formula  case  functional  remark  initial-state Zn 1s binding-energy shift (relative to its element's mean in the defect-free film) [eV]  initial-state Zn 1s binding-energy shift (relative to the same atom without the defect) [eV]
a-InGaZnO4 (cooling rate 270 K/ps)  Zn atom (bonded to 5 O; 2.94 Å from the defect) at interstitial H (charge -1; as H on metal; nearest metals Ga at 1.6 Å, Zn at 3.0 Å, In at 3.0 Å, Zn at 3.1 Å and Ga at 3.2 Å)  r²SCAN  not checked against measurements; a learned potential made the glass; usually not the lowest form at this charge; includes a lasting rearrangement of the glass; without the cell's charged background, about 0.2 eV higher per unit of positive charge; with the core hole its sign may differ  0.28  0.11